crystal & symmetry & system & functional & mean dopant–nearest-neighbour distance [angstrom] & volume change per atom [%] \\
\hline
SrGaF5 & C2/c & Cl substituting for F (site 3 of 3), 1 in 20 & r2SCAN & 2.277 & -4.183 \\
BiCa$_{2}$SbO$_{6}$ & R$\bar{3}$, no. 148 & substitutional sulfur on the oxygen site, 16.7% S doping & PBEsol & 2.597 & 8.296 \\